Simulation summary

With r²SCAN+rVV10, we obtain for the band of the antisymmetric Si-O stretch of O bonded to C and Si (mixed with the skeletal bend at Si bonded to C and three O; one mode per cell) at the reacting site after the step O-H* + SiPh(OMe)3 → O-SiPh(OMe)2* + MeOH on amorphous SiO$_2$ with 4.1 OH/nm² (1.5 nm² per periodic cell) (remark: such values missed their lab check in r2SCAN+rVV10; one small patch, and a learned potential made the glass; the product may have lower forms) a harmonic normal-mode frequency of 843 1/cm and a harmonic vibrational frequency upon H-to-D isotopic substitution of 804 1/cm.

Calculations on a defect pair of boron at a substitutional site and a single vacancy in elemental silicon-I (charge -1, C3v symmetry, local vibrational mode: the only one, 2-fold degenerate) with HSE06 at r²SCAN's lattice (remark: the ground state's spin is unsure) yield a harmonic frequency calculated in the 64-atom host supercell of 699 1/cm.

With HSE06 at r²SCAN's lattice, we obtain for a nitrogen-on-silicon antisite defect in beta-trisilicon tetranitride (charge +2, Cs symmetry, local vibrational mode: the 2nd highest of 4) (remark: may lie within the host's longitudinal optical band) a mode frequency (harmonic) of 1195 1/cm.

Calculations on a defect pair of substitutional carbon on the oxygen site and substitutional silicon on the hafnium site in monoclinic hafnium dioxide (P2$_1$/c, #14) (charge +4, at a 3-fold site of O, C1 symmetry, local vibrational mode: the highest of 3, mainly a stretch of O-C) with r2SCAN meta-GGA (remark: its lab check passed, but had no case like this) yield a mode frequency (harmonic) of 1519 1/cm, a harmonic LVM frequency (defect carbon as ¹³C instead of ¹²C) of 1482 1/cm and a harmonic LVM frequency with one ¹⁶O located 1.26 Å from the defect C replaced by ¹⁸O of 1489 1/cm.